Calculated properties

formula; theory; remark; standard deviation over sites of the effective correlation energy U [eV]
nitrogen-on-oxygen substitutional defect in amorphous indium-gallium-zinc oxide (In:Ga:Zn molar ratio of 3:1:2); HSE06 (relaxed in HSE06); "a learned potential made the glass; not checked against measurements, and a related check on crystals missed"; 0.90
nitrogen-on-oxygen substitutional defect in amorphous indium-gallium-zinc oxide (In:Ga:Zn molar ratio of 2:2:1); DFT-HSE06; "a learned potential made the glass; not checked against measurements, and a related check on crystals missed; a single hole may be bound too weakly"; 0.61
oxygen interstitial defect in amorphous In-Ga-Zn oxide of metal composition In:Ga:Zn = 1:3:6; HSE06 (relaxed in HSE06); "a learned potential made the glass; not checked against measurements, and a related check on crystals missed"; 0.38
amorphous indium zinc oxide (1:2 In:Zn) with one O replaced by N; HSE06 (relaxed in HSE06); "a learned potential made the glass; not checked against measurements, and a related check on crystals missed"; 0.51
nitrogen-on-oxygen substitutional defect in amorphous indium-gallium-zinc oxide (In:Ga:Zn molar ratio of 4:2:3); DD-PBE0; "a learned potential made the glass; not checked against measurements, and a related check on crystals missed; a single hole may be bound too weakly"; 0.52
substitutional N at the O site in low-density amorphous InGaZnO4 (ρ = 5.53 g/cm³); HISS; "a learned potential made the glass; not checked against measurements, and a related check on crystals missed; a single hole may be bound too weakly"; 0.88
nitrogen-on-oxygen substitutional defect in amorphous indium-gallium-zinc oxide (In:Ga:Zn molar ratio of 1:2:1); DFT-HSE06; "a learned potential made the glass; not checked against measurements, and a related check on crystals missed; a single hole may be bound too weakly"; 0.82
O at an interstitial site in a-Ga2O3; HSE06 (relaxed in HSE06); "a learned potential made the glass; not checked against measurements, and a related check on crystals missed"; 0.35
amorphous indium zinc oxide (1:5 In:Zn) with one O replaced by N; DFT-HSE06; "a learned potential made the glass; not checked against measurements, and a related check on crystals missed; a single hole may be bound too weakly"; 0.33
N on O's site in amorphous Ga-Zn oxide (Ga:Zn = 1:5); DFT-r2SCAN; "a learned potential made the glass; not checked against measurements, and a related check on crystals missed; a single hole may be bound too weakly"; 0.47
N on O's site in amorphous In-Zn oxide (In:Zn = 1:3); HSE06 (relaxed in HSE06); "a learned potential made the glass; not checked against measurements, and a related check on crystals missed"; 0.30
N on O's site in amorphous In-Ga-Zn oxide (In:Ga:Zn = 10:1:1); DD-PBE0; "a learned potential made the glass; not checked against measurements, and a related check on crystals missed; a single hole may be bound too weakly"; 0.56